Calculated properties

Q: What does r²SCAN+rVV10 give for the rubidium gadolinium silver sulfide RbGd2AgS4 (space group #63)?
A: The nearest neighbours (Ag–S) is 2.48 Å, the nearest neighbours (Gd–S) is 2.76 Å and the nearest neighbours (Rb–S) is 3.16 Å.

Task: estimate the r2SCAN meta-GGA result for Ca2YIn (space group P4mm).
Answer: nearest neighbours (Y–In) 3.23 Å, nearest neighbours (Ca–In) 3.33 Å and nearest neighbours (Ca–Ca) 3.73 Å

Q: What does r2SCAN meta-GGA give for intermetallic Hf2NiPdSn2 (space group #6)?
A: The nearest neighbours (Hf–Ni) is 2.61 Å, the nearest neighbours (Ni–Sn) is 2.62 Å, the nearest neighbours (Hf–Pd) is 2.70 Å and the nearest neighbours (Pd–Sn) is 2.70 Å.

Task: estimate the r2SCAN meta-GGA result for eta-carbide Mo6Fe6C.
Answer: nearest neighbours (Mo–C) 2.14 Å and nearest neighbours (Fe–Fe) 2.38 Å

Task: estimate the r2SCAN meta-GGA result for ScMg5In6 (space group Immm).
Answer: nearest neighbours (Sc–In) 3.11 Å and nearest neighbours (Mg–In) 3.12 Å

Q: What does r2SCAN meta-GGA give for the yttrium scandium iridium oxide YSc2IrO8 (space group #65)?
A: The nearest neighbours (Ir–O) is 1.90 Å, the nearest neighbours (Sc–O) is 2.01 Å and the nearest neighbours (Y–O) is 2.15 Å.

Q: What does r²SCAN+rVV10 give for Rb2NpI2Br4 (space group #12)?
A: The nearest neighbours (Np–Br) is 2.76 Å, the nearest neighbours (Np–I) is 3.00 Å and the nearest neighbours (Rb–Br) is 3.56 Å.

Q: What does r2SCAN meta-GGA give for intermetallic SrLa3Rh (space group #194)?
A: The nearest neighbours (La–Rh) is 2.88 Å and the nearest neighbours (Sr–La) is 4.06 Å.

Task: estimate the r²SCAN+rVV10 result for the potassium yttrium neptunium sulfide K3YNp2S6 (space group #12).
Answer: nearest neighbours (Y–S) 2.77 Å, nearest neighbours (Np–S) 2.82 Å and nearest neighbours (K–S) 3.17 Å

Q: What does r²SCAN+rVV10 give for AgPbICl2 (space group #11)?
A: The nearest neighbours (Ag–Cl) is 2.58 Å, the nearest neighbours (Pb–Cl) is 2.74 Å and the nearest neighbours (Ag–I) is 2.83 Å.

Q: What does r²SCAN+rVV10 give for the cesium silver aluminum arsenide Cs2AgAlAs2 (space group #72)?
A: The nearest neighbours (Al–As) is 2.52 Å, the nearest neighbours (Ag–As) is 2.82 Å and the nearest neighbours (Cs–As) is 3.53 Å.

Q: What does r2SCAN meta-GGA give for intermetallic Ag4Zn5Sn (space group #71)?
A: The nearest neighbours (Zn–Zn) is 2.52 Å, the nearest neighbours (Ag–Zn) is 2.71 Å and the nearest neighbours (Ag–Sn) is 2.94 Å.

Q: What does r2SCAN meta-GGA give for intermetallic Y2PdZn3Al4 (space group #115)?
A: The nearest neighbours (Zn–Al) is 2.44 Å, the nearest neighbours (Pd–Al) is 2.49 Å and the nearest neighbours (Y–Zn) is 3.15 Å.

Task: estimate the r2SCAN meta-GGA result for intermetallic Ta5Co (space group #65).
Answer: nearest neighbours (Ta–Co) 2.69 Å and nearest neighbours (Ta–Ta) 2.77 Å

Q: What does r2SCAN meta-GGA give for intermetallic Mg2MnPd6 (space group #136)?
A: The nearest neighbours (Mn–Pd) is 2.61 Å and the nearest neighbours (Mg–Pd) is 2.67 Å.

Task: estimate the r²SCAN+U result for CoAs2Te2O10 (space group #2).
Answer: nearest neighbours (As–O) 1.75 Å, nearest neighbours (Te–O) 1.93 Å and nearest neighbours (Co–O) 2.00 Å

Q: What does r2SCAN meta-GGA give for intermetallic Sc5Hf3 (space group #25)?
A: The nearest neighbours (Hf–Hf) is 3.15 Å, the nearest neighbours (Sc–Hf) is 3.15 Å and the nearest neighbours (Sc–Sc) is 3.19 Å.

Task: estimate the r²SCAN+rVV10 result for Au2SeCl6 (space group #15).
Answer: nearest neighbours (Se–Cl) 2.18 Å and nearest neighbours (Au–Cl) 2.32 Å

Q: What does r²SCAN+rVV10 give for the rubidium actinium plutonium sulfide Rb3AcPu2S6 (space group #12)?
A: The nearest neighbours (Pu–S) is 2.83 Å, the nearest neighbours (Ac–S) is 2.98 Å and the nearest neighbours (Rb–S) is 3.29 Å.

Task: estimate the r2SCAN meta-GGA result for the potassium palladium fluoride K6PdF12 (space group #148).
Answer: nearest neighbours (Pd–F) 1.92 Å, nearest neighbours (F–F) 2.35 Å and nearest neighbours (K–F) 2.56 Å

Task: estimate the r2SCAN meta-GGA result for the lanthanum nickel tin nitride LaNi2SnN (space group #63).
Answer: nearest neighbours (Ni–N) 1.88 Å, nearest neighbours (Ni–Sn) 2.56 Å and nearest neighbours (La–N) 2.62 Å

Q: What does r2SCAN meta-GGA give for the chromium iron gallium nitride CrFe2GaN (space group #12)?
A: The nearest neighbours (Fe–N) is 1.92 Å, the nearest neighbours (Cr–N) is 1.97 Å and the nearest neighbours (Cr–Ga) is 2.64 Å.

Task: estimate the r2SCAN meta-GGA result for intermetallic BaLaRh2In4 (space group #38).
Answer: nearest neighbours (La–Rh) 2.64 Å, nearest neighbours (Ba–Rh) 2.81 Å and nearest neighbours (Rh–In) 2.81 Å

Q: What does r²SCAN+rVV10 give for C8H4Cl2S8 (space group #12)?
A: The nearest neighbours (C–H) is 1.09 Å, the nearest neighbours (C–C) is 1.38 Å, the nearest neighbours (C–S) is 1.71 Å, the nearest neighbours (H–Cl) is 2.35 Å and the nearest neighbours (S–Cl) is 2.96 Å.